DFT results

We ran LDA on a (0001)-oriented surface of α-quartz SiO2 (space group P3_221) (t_film = 7.3 Å) and found that its E_vac − E_VBM is 8.44 eV. In the lab, SiO2 (amorphous) shows an ionisation energy of 9.4 eV. When a (11-20)-oriented surface of Ca4N2ClI (space group R-3m) (t_film = 3.7 Å) is calculated with HSE, the E_vac − E_VBM is 3.56 eV. We ran HSE on a (110)-oriented surface of BaGeP2 (space group I-42d) (t_film = 20.3 Å) and found that its E_vac − E_VBM is 4.04 eV. When a free-standing 2D crystal of Na2PdCl6 is calculated with r²SCAN, the E_vac − E_VBM is 8.20 eV. When a (100)-oriented surface of ordered Ge0.25Si0.75 (space group Pmmn) (film thickness: 11.7 Å, termination: H) is calculated with GGA-PBEsol, the E_vac − E_VBM is 4.55 eV. We ran GGA-PBEsol on a (100)-oriented surface of GdZnAsO (space group P4/nmm) (t_film = 5.9 Å) and found that its E_vac − E_VBM is 3.53 eV. When a (010)-oriented surface of FrZnI3 (space group Cmc2_1) (t_film = 7.4 Å) is calculated with GGA-PBEsol, the E_vac − E_VBM is 5.82 eV. We ran r2SCAN+D3(BJ)+SOC on a free-standing 2D crystal of HgB2C8N8 (space group P-3m1) (2 ML) and found that its E_vac − E_VBM is 9.95 eV. We ran r²SCAN on a neutral S vacancy (next to 1 Mo and 2 Nb) in a sheet of VMoNbS6 (27-atom cell) (remark: doubtful) and found that its E_vac − E_VBM is 6.08 eV. We ran HSE12 on a (11-20)-oriented surface of CsCaSbCl6 (space group P312) (t_film = 10.5 Å) and found that its E_vac − E_VBM is 7.50 eV. We ran r2SCAN+D3(BJ) on a sheet of InSbSe (space group Pm) (4 layers) (remark: doubtful) and found that its E_vac − E_VBM is 3.87 eV. We ran MS0 on a (010)-oriented surface of Cu2HgSiS3Se (space group Cm) (t_film = 3.9 Å) and found that its E_vac − E_VBM is 5.78 eV.